Calculated properties

| formula | space group | theory | formation energy [eV/atom] |
|---|---|---|---|
| NiInSn | F-43m | r²SCAN | -0.20 |
| Cs3LiMg2Br8 | P-3m1 | r2SCAN+rVV10 | -1.85 |
| Hf3Ru | Immm | r²SCAN | -0.37 |
| K4Cu3F10 | I4/mmm | r2SCAN+U | -2.46 |
| La2Ni4IrSb3 | P-4m2 | r²SCAN | -0.61 |
| InP5 | Pmc2_1 | r2SCAN+rVV10 | -0.01 |
| LiBa2PtO6 | Fm-3m | r²SCAN | -1.81 |
| Co3Pt | P4/mmm | r²SCAN | -0.03 |
| NiIrZn2 | Fm-3m | r²SCAN | -0.24 |
| Pb2Al2Si2O9 | Pbcn | r²SCAN | -2.69 |
| Fe4Pd15Bi | P4/mmm | r²SCAN | -0.16 |
| HfMo2Ga2 | P4/mbm | r²SCAN | -0.29 |
| CaScIn2 | P4/mmm | r²SCAN | -0.54 |
| Ho2Re3Si5 | P4/mnc | r²SCAN | -0.64 |
| Sm2Fe17N3 | R-3m | r²SCAN | -0.26 |
| FeAgZn4 | P4/mmm | r²SCAN | 0.00 |